| Formula | System | Theory | Remark | Result |
|---|---|---|---|---|
| amorphous SiO2 with 4.1 OH per nm² | reaction O-H* + Co(iPr-amd)2 → O-Co(iPr-amd)* + HiPr-amd (Co(iPr-amd)2 = bis(N,N'-diisopropylacetamidinato)cobalt) at a full inhibitor layer of (dimethylamino)trimethylsilane (bound by SiMe3(NMe2) + H* → SiC3H9* + C2H7N; 2.8 per nm²), less one molecule per cell,, 1.45 nm² cell | r2SCAN+rVV10 | one patch of a glass that a learned potential made; the slab has a lower form | Bader net atomic charge of the reacting O at the saddle point -1.53 e; Bader net atomic charge of the reacting H at the saddle point 0.56 e; Bader net atomic charge of the reacting Co at the saddle point 1.22 e; Bader net atomic charge of the reacting N at the saddle point -1.27 e |
| a-HfO₂ (6.7 OH/nm²) | reaction Hf(NMe2)4 → HfC8H24N4(H)* (in which the surface's O-H bond parts, with what it took from the surface in brackets; Hf(NMe2)4 = tetrakis(dimethylamido)hafnium) at a full inhibitor layer of phenylphosphonic acid (bound by PhPO3H2 + OH* → PC6H5O3* + H* + H2O; 3.3 per nm²), less one molecule per cell,, 1.19 nm² surface unit cell | r2SCAN+rVV10 | one patch of a glass that a learned potential made | Bader net atomic charge of the reacting O at the saddle point -1.33 e; Bader net atomic charge of the reacting H at the saddle point 0.60 e; Bader net atomic charge of the reacting N at the saddle point -1.22 e |